Calculated properties

r²SCAN run on YMgZn (space group P63/mmc) finished: average Bader volume of Y = 18.3 Å3, average Bader volume of Mg = 11.3 Å3, average Bader volume of Zn = 37.2 Å3
r²SCAN run on La3In2Ge (space group P-3m1, No. 164) finished: average Bader volume of La = 25.3 Å3, average Bader volume of In = 33.0 Å3, average Bader volume of Ge = 33.4 Å3